First-principles data

SrNi2As2, (101) thin film, ~8 Å thick, indexed on the ordered crystal's axes, outermost As replaced by Sb
functional: DFT-LDA
N(E) within ~0.2 eV of EF: 0.755 states/eV per atom